Calculated properties

optB88-vdW gives a neutral vacant carbon site in Ta$_2$W$_4$CN$_5$ (No. 156) (48-atom supercell) a DOS within ~0.4 eV of E$_F$ of 0.338 states/eV per atom.
r2SCAN+SOC gives a neutral La vacancy in MgLa2Au3Ga4 (P-4m2) (30-atom cell) a DOS within ~0.4 eV of E$_F$ of 0.484 states/eV per atom.